DFT results

Within r2SCAN on HSE06 geometries, Ta substituting for Hf (Ta(Hf)) in m-HfO2 (charge state 0, total spin 1/2, approximate point group C1) is found to have a net spin on all the Hf atoms of 0.10 electrons, a net spin on all the O atoms of 0.25 electrons and a net spin on all the Ta atoms of 0.65 electrons.